Simulation summary

polar orthorhombic HfO₂ (Pca2₁, orthorhombic), Y–La complex (Y_Hf–La_Hf), charge -1, spin 1/2, about C1 symmetry, nucleus: Hf with 7 O at 2.03 to 2.27 Å, 2.06 Å from the atom with the most spin
functional: PBEsol on HSE06 geometries
remark: this charge is never the stable one; the electron may be partly the host's own
N↑ − N↓ in the atom's Voronoi cell: -0.010 electrons

4H-SiC, Mo substitutional on Si, 4H polytype, charge -1, spin 3/2, on the quasi-cubic site of Si, about Cs symmetry, nucleus: Si with 4 C at 1.85 to 1.89 Å, 3.11 Å from the atom with the most spin, mean of 2 alike
functional: HSE06 hybrid DFT
N↑ − N↓ in the atom's Voronoi cell: 0.031 electrons
s-orbital spin population in the atom's PAW sphere: 0.009 electrons
p-orbital spin population in the atom's PAW sphere: 0.011 electrons
atomic d spin population ρd (PAW sphere): 0.001 electrons